Calculated properties

amorphous indium gallium zinc oxide (In:Ga:Zn = 1:4:1 in atomic ratio) with interstitial fluorine (mean over sites) was studied in HISS (remark: a learned potential made the glass; not checked against measurements; a lower hop is often missed; one hop doesn't show how mobile it is), where its smallest single-hop migration energy barrier for F at charge -1 equals 1.17 eV.
H_i in a-Sn-Zn-O (Sn:Zn = 1:2) (mean over 3 sites with 2 Sn + 1 Zn around the hydroxyl's O) was studied in HSE (remark: a learned potential made the glass; not checked against measurements), where its lowest single-hop barrier, charge +1, proton hopping to another O equals 0.61 eV.